VPt3S3Se5 [Cm], sheet, 2 layers by GAM (remark: doubtful) -> ionization potential 5.25 eV
O2RbSb [C2/c], (001) surface, 4.7-Å-thick slab by r²SCAN -> ionization potential 4.57 eV
CuO3V [Cm], (010) surface, 6.3-Å-thick slab by vdW-DF2 -> ionization potential 5.54 eV
BaH4Mg [Cmcm], (110) surface, 11.8-Å-thick slab by HSE -> ionization potential 3.82 eV
BrCsO4 [I41/amd], (001) surface, 18.5-Å-thick slab by r²SCAN -> ionization potential 7.65 eV
AlP (aluminum phosphide) [P42/mnm], (001) surface, 15.6-Å-thick slab by HISS -> ionization potential 6.33 eV
InGaAl3P5 [R3m], (11-20) surface, 3.9 Å film by GGA-PBEsol -> ionization potential 5.83 eV
CdSe2Te2Zn3 [R3m], (11-20) surface, 6.3-Å-thick slab by GGA-PBEsol -> ionization potential 5.44 eV